| compound | symmetry | case | method | result |
|---|---|---|---|---|
| Zn3GaO4 | I-42m | - | r²SCAN | shortest Ga–O bond length 1.90 Å; shortest Zn–O bond length 2.02 Å |
| ordered Hf₀.₂Ti₀.₈Rh | P4/mmm, tetragonal | - | r²SCAN | average volume per atom 15.2 A^3/atom |
| Na₃CeRh₂Se₆ | C2/m, monoclinic | - | r²SCAN | intraband plasma frequency 0.57 eV; root mean square (RMS) electron velocity on the Fermi surface 0.98 ×10⁵ m/s; ρ0λ product 218 ×10⁻¹⁶ Ω m²; minimum plasma frequency 0.43 eV; highest plasma frequency ωp in any direction 0.64 eV; resistivity–mean free path product along the best axis 187 ×10⁻¹⁶ Ω m² |
| CsZn₂(BO₃)Cl₂ | R32, rhombohedral | - | r²SCAN | electron occupation of the 2p subshell per oxygen atom 5.2; O 2p-band center vs. VBM (occupied states) -3.00 eV; electron occupation of the 3p subshell per chlorine atom 5.8; Cl 3p-band center vs. VBM (occupied states) -1.27 eV |
| BiAsO₃ | P2₁/m, monoclinic | - | r²SCAN shifted to the HSE06 gap with spin–orbit coupling | calculated E_onset − Eg 1.11 eV; photon energy hν at the 10 per micron onset of direct absorption 3.74 eV; direct absorption coefficient at 589 nm 0.00 per μm; ideal PCE at 0.5 μm absorber thickness (direct transitions only) 1.0 % |
| Y₂Zn₂Ga | C2/m, monoclinic | - | r²SCAN | incompressibility 72 GPa |
| Pd₈SnTe₂ | C2/m, monoclinic | Sn-119 Mossbauer data | r²SCAN | δIS (Sn, rel. to CaSnO₃ or SnO₂) 1.56 mm/s; Mössbauer quadrupole splitting of tin 0.52 mm/s; main component Vzz of the EFG tensor at Sn -6.02 ×10²¹ V/m²; asymmetry parameter η of the Sn EFG tensor 0.45 |
| ordered CaTe₀.₂₅Se₀.₇₅ | P2/c, monoclinic | - | r²SCAN+rVV10 | valence-band separation Ev1 − Ev2 0.00 eV |